Compound  Space group  Method  Near-Fermi-level density of states (DOS, window half-width ≈ 0.2 eV) [states/eV per atom]
Cu2Sb  P4/nmm, tetragonal  vdW-DF2  0.378